Compound; Space group; System; Theory; Remark; Result
4H-carborundum; -; Cr incorporated on the Si sublattice, on the quasi-cubic site of Si, net spin 2 μB at charge 0 and 3 μB at charge -1; r²SCAN; such energies were too low in their lab check; "vertical emission energy if radiative (electron capture at charge 0) 0.08 eV; vertical photoionization energy (electron release from charge -1) 0.75 eV; vertical emission energy if radiative (hole capture at charge -1) 1.86 eV; vertical photoionization energy (hole release from charge 0) 2.53 eV"
gaseous CrOBr; -; name: bromooxochromium; ωB97M-V//ωB97X-D3(BJ); spin-contaminated; "Cr 3d share of the orbital emptied by vertical ionization 41 %; O 2p share of the orbital emptied by vertical ionization 30 %; Cr 4s share of the orbital emptied by vertical ionization 21 %; share of the orbital emptied by vertical ionization that lies outside the free atoms' occupied shells 6 %; root-mean-square radius of the orbital emptied by vertical ionization 1.4 Å"
chlorinated m-HfO2(-111) with 9.2 Cl/nm²; -; reaction Hf* + Cl* + HI(g) → HfI* + HCl(g) at a top Hf atom (originally bonded to 4 O and 3 Cl), 1.31 nm² cell; HSE06-D3(BJ)//r2SCAN+rVV10; "not checked against measurements; includes the strain of a crowded layer; may include a rearrangement of the surface"; reaction energy of the ligand's uptake 0.12 eV
polar orthorhombic (Pca21) Hf0.5Zr0.5O2 with Sr on 3.12% of the cation sites and compensating vacancies on 1.56% of the O sites; -; stress-free, one quasi-random Zr16Hf15SrO63 cell, uniform polarization reversal with oxygen crossing the cation planes, through Pbcm; HSE06 on r2SCAN+rVV10 geometries; -; calculated band gap (at the transition state) 4.97 eV
pair of neutral La and Tl atoms in vacuum; -; lowest electronic state found, the interaction energy over the bare nuclei's repulsion; scalar-relativistic r2SCAN; not checked against measurements; "screening function (0.4 Å apart) 0.0572; screening function (0.45 Å apart) 0.0452; screening function (0.5 Å apart) 0.0364; screening function (0.6 Å apart) 0.0241; screening function (0.7 Å apart) 0.0163; screening function (0.8 Å apart) 0.0113"
gaseous TaI4; -; name: tantalum tetraiodide; ωB97M-V without VV10//ωB97X-D3(BJ); not checked against measurements; mean static electronic polarizability 28.5 Å³
indium gallium zinc oxide; P2/m; oxygen–zinc divacancy, Ga and Zn ordered in rows, charge +1, spin 1/2, on the O site with 2 Ga and 2 Zn at a mean 1.99 Å, about C1 symmetry, nucleus: Zn with 4 O at 1.96 to 2.03 Å, 4.41 Å from the atom with the most spin; HSE06; -; "quadrupole coupling eQVzz/h of ⁶⁷Zn 8.41 MHz; field-gradient asymmetry η 0.15; net spin on the atom (in its Voronoi cell) 0.002 electrons; net s spin on the atom (in its PAW sphere) -0.001 electrons; net d spin on the atom (in its PAW sphere) 0.003 electrons"
Ni(PF3)4 adsorbed on α-cristobalite SiO2(101) with 4.9 × 10¹⁴ single silanols per cm²; -; coverage 0.61 per nm², intact; RPBE-D3//r2SCAN+rVV10; the same calculation in r2SCAN+rVV10 missed its lab check; adsorption energy (negative if bound) -0.58 eV
titanium; P6_3/mmc; carbon atoms inserted at random interstitial positions, 12.0 per 100 lattice sites; r2SCAN on PBEsol geometries; -; density of states at the Fermi level 0.77 states/(eV atom)
gaseous TeO(OH)2; -; name: dihydroxooxotellurium; ωB97M-V without VV10//ωB97X-D3(BJ); -; dipole moment 1.40 D
pentatitanium trisilicide; P6_3/mcm; migration of the Cu interstitial; r²SCAN; -; "magnetic moment of Cu (at the transition state) 0.0 μB; relaxation volume (at the transition state) 12.8 Å³; shortest Cu-Ti distance (at the transition state) 2.22 Å; shortest Cu-Si distance (at the transition state) 2.87 Å"
gaseous SF2Br⁺; -; singlet, cation of: bromodifluorosulfur; ωB97X-D3(BJ); -; zero-point energy 0.209 eV